Calculated properties

compound	space group	system	functional	result
SrPbTi2O6	P4mm, No. 99	-	PBE	lattice constant a 5.535 angstrom; unit cell dimension c 4.196 angstrom; ρ_calc 6.286 g cm⁻³; mean nearest-neighbour distance 2.028 angstrom; mean interatomic distance between titanium and its 5 nearest neighbouring atoms 1.942 angstrom
tetragonal perovskite PbTiO3	-	+2% biaxial strain in the (001) plane	PBE+U	theoretical largest gap near E_F 2.243 eV; theoretical ε(lowest unoccupied) − ε(highest occupied) 2.243 eV